Calculated properties

We ran r²SCAN on an In atom (bonded to 5 O at 2.07 to 2.22 Å) in underdense amorphous InGaZnO4 of density 4.75 g/cm³ (undefected host, quenched structure no. 3) (remark: such values missed their lab check, which had only other elements; a learned potential made the glass) and found that its ¹¹⁵In quadrupolar coupling constant C_Q is -205 MHz and its electric field gradient asymmetry parameter is 0.61.